formula & case & functional & remark & result \\
\hline
Si–Si cleavage in SiH3-SiH3 (Si cluster model, etching species: HCl, solvent: water) & reactants plus 3 explicit H2O, preformed etchant complex conc. 1 M, direct non-adduct route & ωB97M-V/SMD//B3LYP-D4 & this method missed its lab check; the change with temperature is unreliable & Gibbs energy barrier at 80 °C (largest rise from the reactants or any minimum reached first) 138.0 kJ/mol; log10 of the Eyring rate per bond in s⁻¹ (80 °C, 1 mol/L of preassociated etchant) -7.6 \\
aqueous cleavage of the Si-O bond of SiH-O at a corner of the cage Si4O6, whose other corners bear H (a cluster model of hydrogen silsesquioxane) by water (helped by H3PO4) & associative pathway, 3 additional explicit waters, etchant concentration 1 mol/L & ωB97M-V/SMD//B3LYP-D4 & this method missed its lab check; the change with temperature is unreliable; a lower path may exist & Gibbs energy barrier at 80 °C (largest rise from the reactants or any minimum reached first) 66.2 kJ/mol; log10 of the Eyring rate per bond in s⁻¹ (80 °C, 1 mol/L of etchant) 3.1; Gibbs energy barrier at 160 °C (largest rise from the reactants or any minimum reached first) 82.0 kJ/mol; log10 of the Eyring rate per bond in s⁻¹ (160 °C, 1 mol/L of etchant) 3.1 \\
the aqueous cleavage of the Si-Si bond of Si(OSiH3)(SiH3)2-SiH3 (a cluster model of silicon under its native oxide) by F⁻ & 3 further explicit waters, etchant at 1 mol/L, associative path & ωB97M-V/SMD//B3LYP-D4 & this method missed its lab check; the change with temperature is unreliable & Gibbs energy barrier at 80 °C (largest rise from the reactants or any minimum reached first) 98.8 kJ/mol; log10 of the Eyring rate per bond in s⁻¹ (80 °C, 1 mol/L of etchant) -1.7 \\
aqueous oxidation of the Ge-Ge bond of GeH2(GeH3)-GeH3 (a cluster model of germanium) by H2O2 with HF & extra explicit H2O: 3, etchant: 1 M and preassociated, oxidation: single-step & ωB97M-V/SMD//B3LYP-D4 & this method missed its lab check; the change with temperature is unreliable; B3LYP-D4 and ωB97M-V disagree, so the saddle may be misplaced; probably too high, as this functional overestimates saddles with a long O-O bond; ωB97M-V's barriers for Ge and SiGe are far above those from measured etch rates & Gibbs energy barrier at 80 °C (largest rise from the reactants or any minimum reached first) 180.5 kJ/mol; log10 of the Eyring rate per bond in s⁻¹ (80 °C, 1 mol/L of preassociated etchant) -13.8 \\
the aqueous cleavage of the Si-N bond of Si(OPO(OH)2)(OH)2-NHSiH3 (a cluster model of nitride in phosphoric acid) by H3PO4 & 3 further explicit waters, etchant at 1 mol/L, associative path & ωB97M-V/SMD//B3LYP-D4 & this method missed its lab check; the change with temperature is unreliable; ωB97M-V's Si-N barriers are far below those from measured etch rates & Gibbs energy barrier at 80 °C (largest rise from the reactants or any minimum reached first) 33.6 kJ/mol; log10 of the Eyring rate per bond in s⁻¹ (80 °C, 1 mol/L of etchant) 7.9; Gibbs energy barrier at 160 °C (largest rise from the reactants or any minimum reached first) 40.0 kJ/mol; log10 of the Eyring rate per bond in s⁻¹ (160 °C, 1 mol/L of etchant) 8.1 \\
breaking of the Si-Ge bond in a cluster model of SiGe, Si(GeH3)3-GeH3, on reaction with F⁻ in the aqueous phase & associative pathway, 3 additional explicit waters, etchant concentration 1 mol/L & ωB97M-V/SMD//B3LYP-D4 & this method missed its lab check; the change with temperature is unreliable; ωB97M-V's barriers for Ge and SiGe are far above those from measured etch rates & Gibbs energy barrier at 80 °C (largest rise from the reactants or any minimum reached first) 114.7 kJ/mol; log10 of the Eyring rate per bond in s⁻¹ (80 °C, 1 mol/L of etchant) -4.1 \\
the aqueous cleavage of the Al-O bond of Al(OH)2(H2O)-OAl(OH)2(H2O) (a cluster model of Al2O3) by H2O2 (keeping its O-O bond) & 3 further explicit waters, etchant at 1 mol/L, a path on which the metal first binds the new group & ωB97M-V/SMD//B3LYP-D4 & this method missed its lab check; the change with temperature is unreliable; the metal has fewer neighbors than in many solids, so may react far more easily than its film; the metal may hold too few waters; ωB97M-V's barriers on metals are below measured ones; forms with a further bridge, which can be much lower, were left out & Gibbs energy barrier at 80 °C (largest rise from the reactants or any minimum reached first) 63.7 kJ/mol; log10 of the Eyring rate per bond in s⁻¹ (80 °C, 1 mol/L of etchant) 3.4 \\
acid attack by aqueous H3O⁺ on Si(OH)3-OH that hydrolyzes its Si-O bond & associative pathway, 3 additional explicit waters, etchant concentration 1 mol/L & ωB97M-V/SMD//B3LYP-D4 & this method missed its lab check; the change with temperature is unreliable; probably too high, as the hydronium must stay beside the bond & Gibbs energy barrier at 80 °C (largest rise from the reactants or any minimum reached first) 77.9 kJ/mol; log10 of the Eyring rate per bond in s⁻¹ (80 °C, 1 mol/L of etchant) 1.3; Gibbs energy barrier at 160 °C (largest rise from the reactants or any minimum reached first) 93.4 kJ/mol; log10 of the Eyring rate per bond in s⁻¹ (160 °C, 1 mol/L of etchant) 1.7 \\
OH⁻ attack on Ge(SiH3)2(OH)–H (molecular model of SiGe) in water with rupture of the Ge–H bond & associative pathway, 3 additional explicit waters, etchant concentration 1 mol/L & ωB97M-V/SMD//B3LYP-D4 & this method missed its lab check; the change with temperature is unreliable; rough, as its top isn't a saddle; ωB97M-V's barriers for Ge and SiGe are far above those from measured etch rates & Gibbs energy barrier at 80 °C (largest rise from the reactants or any minimum reached first) 108.0 kJ/mol; log10 of the Eyring rate per bond in s⁻¹ (80 °C, 1 mol/L of etchant) -3.1 \\
breaking of the In-O bond in a cluster model of In2O3, In(OH)2(H2O)-OIn(OH)2(H2O), by HF with H3O⁺ participation in the aqueous phase & route starting with metal binding of the new group, in 1 M pre-associated etchant with 3 extra explicit solvent waters & ωB97M-V/SMD//B3LYP-D4 & this method missed its lab check; the change with temperature is unreliable; the metal has fewer neighbors than in many solids, so may react far more easily than its film; the metal may hold too few waters; ωB97M-V's barriers on metals are below measured ones; forms with a further bridge, which can be much lower, were left out & Gibbs energy barrier at 80 °C (largest rise from the reactants or any minimum reached first) 66.2 kJ/mol; log10 of the Eyring rate per bond in s⁻¹ (80 °C, 1 mol/L of preassociated etchant) 3.1 \\
aqueous cleavage of the Ge-O bond of GeH(GeH3)2-OH (a cluster model of germanium) by HF2⁻ & associative pathway, 3 additional explicit waters, etchant concentration 1 mol/L & ωB97M-V/SMD//B3LYP-D4 & this method missed its lab check; the change with temperature is unreliable & Gibbs energy barrier at 80 °C (largest rise from the reactants or any minimum reached first) 59.8 kJ/mol; log10 of the Eyring rate per bond in s⁻¹ (80 °C, 1 mol/L of etchant) 4.0 \\
aqueous cleavage of the Ge-Cl bond of Ge(OH)3-Cl by HF with H3O⁺ & with 3 extra water molecules treated explicitly, 1 mol L⁻¹ preassembled etchant, via an associative pathway & ωB97M-V/SMD//B3LYP-D4 & this method missed its lab check; the change with temperature is unreliable & Gibbs energy barrier at 80 °C (largest rise from the reactants or any minimum reached first) 54.9 kJ/mol; log10 of the Eyring rate per bond in s⁻¹ (80 °C, 1 mol/L of preassociated etchant) 4.7 \\
reaction of HF with Si(OH)3–SnH3 (model compound for SiGeSn) that cleaves the Si–Sn linkage in aqueous solution & associative pathway, 3 additional explicit waters, etchant concentration 1 mol/L & ωB97M-V/SMD//B3LYP-D4 & this method missed its lab check; the change with temperature is unreliable & Gibbs energy barrier at 80 °C (largest rise from the reactants or any minimum reached first) 63.2 kJ/mol; log10 of the Eyring rate per bond in s⁻¹ (80 °C, 1 mol/L of etchant) 3.5 \\
OH⁻ attack on a Si(NH2)3-N(CH3)2 cluster representing SiCN with Si–N bond rupture in aqueous medium & associative pathway, 3 additional explicit waters, etchant concentration 1 mol/L & ωB97M-V/SMD//B3LYP-D4 & this method missed its lab check; the change with temperature is unreliable; ωB97M-V's Si-N barriers are far below those from measured etch rates & Gibbs energy barrier at 80 °C (largest rise from the reactants or any minimum reached first) 78.5 kJ/mol; log10 of the Eyring rate per bond in s⁻¹ (80 °C, 1 mol/L of etchant) 1.3 \\
OH⁻ attack on a MoO2(OH)-OMoO2OH cluster representing MoO3 with Mo–O bond rupture in aqueous medium & hydrolysis in 1 M etchant with 3 extra explicit solvent waters & ωB97M-V/SMD//B3LYP-D4 & this method missed its lab check; the change with temperature is unreliable; the metal has fewer neighbors than in many solids, so may react far more easily than its film; the metal may hold too few waters; ωB97M-V's barriers on metals are below measured ones; forms with a further bridge, which can be much lower, were left out & Gibbs energy barrier at 80 °C (largest rise from the reactants or any minimum reached first) 24.1 kJ/mol; log10 of the Eyring rate per bond in s⁻¹ (80 °C, 1 mol/L of etchant) 9.3 \\
the aqueous oxidation of the Si-Si bond of SiH(SiH3)2-SiH3 (a cluster model of silicon) by H2O2 with NH3 & 3 further explicit waters, etchant at 1 mol/L, its parts already together, multistep oxidation & ωB97M-V/SMD//B3LYP-D4 & this method missed its lab check; the change with temperature is unreliable & Gibbs energy barrier at 80 °C (largest rise from the reactants or any minimum reached first) 98.0 kJ/mol; log10 of the Eyring rate per bond in s⁻¹ (80 °C, 1 mol/L of preassociated etchant) -1.6 \\
H3PO4-aided aqueous reaction of water with the SiO2 model cluster Si(OSiH3)2(OCH3)-OSiH3 that breaks the Si–O bond & associative pathway, 3 additional explicit waters, etchant concentration 1 mol/L & ωB97M-V/SMD//B3LYP-D4 & this method missed its lab check; the change with temperature is unreliable & Gibbs energy barrier at 80 °C (largest rise from the reactants or any minimum reached first) 117.2 kJ/mol; log10 of the Eyring rate per bond in s⁻¹ (80 °C, 1 mol/L of etchant) -4.5; Gibbs energy barrier at 160 °C (largest rise from the reactants or any minimum reached first) 135.9 kJ/mol; log10 of the Eyring rate per bond in s⁻¹ (160 °C, 1 mol/L of etchant) -3.4 \\
reaction of HCl with Ge(OH)2F–OGe(OH)3 (model compound for GeO2) that cleaves the Ge–O linkage in aqueous solution & with 3 extra water molecules treated explicitly, 1 mol L⁻¹ preassembled etchant, via an associative pathway & ωB97M-V/SMD//B3LYP-D4 & this method missed its lab check; the change with temperature is unreliable & Gibbs energy barrier at 80 °C (largest rise from the reactants or any minimum reached first) 36.6 kJ/mol; log10 of the Eyring rate per bond in s⁻¹ (80 °C, 1 mol/L of preassociated etchant) 7.5 \\
hydrolytic Si-O cleavage of Si(OH)3-OB(OH)2 (a cluster representing borosilicate glass) by aqueous acid (H3O⁺) & associative pathway, 3 additional explicit waters, etchant concentration 1 mol/L & ωB97M-V/SMD//B3LYP-D4 & this method missed its lab check; the change with temperature is unreliable; probably too high, as the hydronium must stay beside the bond & Gibbs energy barrier at 80 °C (largest rise from the reactants or any minimum reached first) 94.7 kJ/mol; log10 of the Eyring rate per bond in s⁻¹ (80 °C, 1 mol/L of etchant) -1.1; Gibbs energy barrier at 160 °C (largest rise from the reactants or any minimum reached first) 112.3 kJ/mol; log10 of the Eyring rate per bond in s⁻¹ (160 °C, 1 mol/L of etchant) -0.6 \\
Ge-Si oxidation reaction of GeH(GeH3)2-SiH3 (a molecular model of SiGe) with aqueous peroxyacetic acid & 3 extra explicit waters, c(etchant) = 1 mol/L, oxidation in one step & ωB97M-V/SMD//B3LYP-D4 & this method missed its lab check; the change with temperature is unreliable; ωB97M-V's barriers for Ge and SiGe are far above those from measured etch rates & Gibbs energy barrier at 80 °C (largest rise from the reactants or any minimum reached first) 121.2 kJ/mol; log10 of the Eyring rate per bond in s⁻¹ (80 °C, 1 mol/L of etchant) -5.1 \\
GeH(GeH3)(SiH3)-GeH3/F⁻ etch reaction (SiGe cluster model, Ge-Ge bond breaking, aqueous) & 1 M etchant, +3 explicit H2O, direct reaction, no adduct formed & ωB97M-V/SMD//B3LYP-D4 & this method missed its lab check; the change with temperature is unreliable; ωB97M-V's barriers for Ge and SiGe are far above those from measured etch rates & Gibbs energy barrier at 80 °C (largest rise from the reactants or any minimum reached first) 173.4 kJ/mol; log10 of the Eyring rate per bond in s⁻¹ (80 °C, 1 mol/L of etchant) -12.8 \\
the aqueous cleavage of the Sc-N bond of Sc(OH)2(H2O)-NHSc(OH)2(H2O) (a cluster model of ScN) by OH⁻ & 3 further explicit waters, etchant at 1 mol/L, hydrolysis & ωB97M-V/SMD//B3LYP-D4 & this method missed its lab check; the change with temperature is unreliable; the metal has fewer neighbors than in many solids, so may react far more easily than its film; the metal may hold too few waters; ωB97M-V's barriers on metals are below measured ones; forms with a further bridge, which can be much lower, were left out & Gibbs energy barrier at 80 °C (largest rise from the reactants or any minimum reached first) 45.0 kJ/mol; log10 of the Eyring rate per bond in s⁻¹ (80 °C, 1 mol/L of etchant) 6.2 \\
Si-N cleavage reaction in silicon nitride wet etching by aqueous OH⁻ (model cluster Si(NH2)2(OH)-N(SiH3)2) & associative pathway, 3 additional explicit waters, etchant concentration 1 mol/L & ωB97M-V/SMD//B3LYP-D4 & this method missed its lab check; the change with temperature is unreliable; ωB97M-V's Si-N barriers are far below those from measured etch rates & Gibbs energy barrier at 80 °C (largest rise from the reactants or any minimum reached first) 62.4 kJ/mol; log10 of the Eyring rate per bond in s⁻¹ (80 °C, 1 mol/L of etchant) 3.6 \\
H2O2 oxidation of the Si–H bond of the Si model cluster SiH(SiH3)2–H in water & stepwise oxidative pathway, 1 M etchant, 3 added explicit waters & ωB97M-V/SMD//B3LYP-D4 & this method missed its lab check; the change with temperature is unreliable & Gibbs energy barrier at 80 °C (largest rise from the reactants or any minimum reached first) 155.1 kJ/mol; log10 of the Eyring rate per bond in s⁻¹ (80 °C, 1 mol/L of etchant) -10.1 \\
oxidation of the Si–H bond in the silicon cluster model Si(SiH3)2F–H by HO2⁻ in aqueous solution & stepwise oxidative pathway, 1 M etchant, 3 added explicit waters & ωB97M-V/SMD//B3LYP-D4 & this method missed its lab check; the change with temperature is unreliable; probably too high, as this functional overestimates saddles with a long O-O bond & Gibbs energy barrier at 80 °C (largest rise from the reactants or any minimum reached first) 68.8 kJ/mol; log10 of the Eyring rate per bond in s⁻¹ (80 °C, 1 mol/L of etchant) 2.7 \\
the aqueous cleavage of the Ga-P bond of Ga(OH)2(H2O)-PH2 (a cluster model of GaP) by water & 6 further explicit waters, in pure water, hydrolysis & ωB97M-V/SMD//B3LYP-D4 & this method missed its lab check; the change with temperature is unreliable; the metal has fewer neighbors than in many solids, so may react far more easily than its film; the metal may hold too few waters; ωB97M-V's barriers on metals are below measured ones & Gibbs energy barrier at 80 °C (largest rise from the reactants or any minimum reached first) 70.0 kJ/mol; log10 of the Eyring rate per bond in s⁻¹ (80 °C, in pure water) 2.5; Gibbs energy barrier at 160 °C (largest rise from the reactants or any minimum reached first) 86.9 kJ/mol; log10 of the Eyring rate per bond in s⁻¹ (160 °C, in pure water) 2.5 \\
aqueous cleavage of the Si-N bond of Si(OH)2-NH in the ring Si(OH)2NH(SiH2NH)2 (a cluster model of silicon nitride) by F⁻ & associative pathway, 3 additional explicit waters, etchant concentration 1 mol/L & ωB97M-V/SMD//B3LYP-D4 & this method missed its lab check; the change with temperature is unreliable; ωB97M-V's Si-N barriers are far below those from measured etch rates & Gibbs energy barrier at 80 °C (largest rise from the reactants or any minimum reached first) 81.2 kJ/mol; log10 of the Eyring rate per bond in s⁻¹ (80 °C, 1 mol/L of etchant) 0.9 \\
the aqueous cleavage of the Ga-Sb bond of Ga(OH)2(H2O)-SbH2 (a cluster model of GaSb) by H3PO4 & 3 further explicit waters, etchant at 1 mol/L, a path on which the metal first binds the new group & ωB97M-V/SMD//B3LYP-D4 & this method missed its lab check; the change with temperature is unreliable; the metal has fewer neighbors than in many solids, so may react far more easily than its film; the metal may hold too few waters; ωB97M-V's barriers on metals are below measured ones & Gibbs energy barrier at 80 °C (largest rise from the reactants or any minimum reached first) 92.2 kJ/mol; log10 of the Eyring rate per bond in s⁻¹ (80 °C, 1 mol/L of etchant) -0.8; Gibbs energy barrier at 160 °C (largest rise from the reactants or any minimum reached first) 94.6 kJ/mol; log10 of the Eyring rate per bond in s⁻¹ (160 °C, 1 mol/L of etchant) 1.6 \\
OH⁻ attack on a WO2(OH)-OWO2OH cluster representing WO3 with W–O bond rupture in aqueous medium & hydrolysis in 1 M etchant with 6 extra explicit solvent waters & ωB97M-V/SMD//B3LYP-D4 & this method missed its lab check; the change with temperature is unreliable; the metal has fewer neighbors than in many solids, so may react far more easily than its film; the metal may hold too few waters; ωB97M-V's barriers on metals are below measured ones; forms with a further bridge, which can be much lower, were left out & Gibbs energy barrier at 80 °C (largest rise from the reactants or any minimum reached first) 16.4 kJ/mol; log10 of the Eyring rate per bond in s⁻¹ (80 °C, 1 mol/L of etchant) 10.4 \\
aqueous reaction Si(NH2)F2-NHSiH3 + F⁻ (Si–N cleavage, SiN_x cluster model) & associative pathway, 3 additional explicit waters, etchant concentration 1 mol/L & ωB97M-V/SMD//B3LYP-D4 & this method missed its lab check; the change with temperature is unreliable; ωB97M-V's Si-N barriers are far below those from measured etch rates & Gibbs energy barrier at 80 °C (largest rise from the reactants or any minimum reached first, even off the path) 64.9 kJ/mol; log10 of the Eyring rate per bond in s⁻¹ (80 °C, 1 mol/L of etchant) 3.3 \\
the aqueous cleavage of the Si-C bond of Si(OH)2F-CH2SiH3 (a cluster model of SiC or SiCO) by water & 3 further explicit waters, in pure water, associative path & ωB97M-V/SMD//B3LYP-D4 & this method missed its lab check; the change with temperature is unreliable & Gibbs energy barrier at 80 °C (largest rise from the reactants or any minimum reached first) 181.8 kJ/mol; log10 of the Eyring rate per bond in s⁻¹ (80 °C, in pure water) -14.0; Gibbs energy barrier at 160 °C (largest rise from the reactants or any minimum reached first) 196.3 kJ/mol; log10 of the Eyring rate per bond in s⁻¹ (160 °C, in pure water) -10.7 \\
Si-O scission by HF(aq) + H3O⁺(aq) in Si(OH)3-OHf(OH)3 (Hf silicate cluster) & with 3 extra water molecules treated explicitly, 1 mol L⁻¹ preassembled etchant, via an associative pathway & ωB97M-V/SMD//B3LYP-D4 & this method missed its lab check; the change with temperature is unreliable; the metal has fewer neighbors than in many solids, so may react far more easily than its film; the metal may hold too few waters; forms with a further bridge, which can be much lower, were left out & Gibbs energy barrier at 80 °C (largest rise from the reactants or any minimum reached first) 60.8 kJ/mol; log10 of the Eyring rate per bond in s⁻¹ (80 °C, 1 mol/L of preassociated etchant) 3.9 \\